1. Ag1 In2 Na1 Te4(100) (space group I-42m), 16.0 Å thick film: HSE06 hybrid DFT theoretical direct band gap 1.026 eV
2. Ni2 Si2 Zr1 (space group I4/mmm), substitutional Li on the Si site (Li_Si), 1 out of 10: BEEF-vdW density of states N(E) averaged over approximately EF ± 0.4 eV 0.652 states/eV per atom
3. Cu2 Fe1 Rh1(100) (space group I-4m2), 7.3 Å thick film: HSE06 hybrid DFT vacuum work function 4.32 eV
4. In4 N1 P3 (space group Amm2): HSE06 hybrid DFT theoretical HOMO-LUMO energy gap ΔEHL 0.039 eV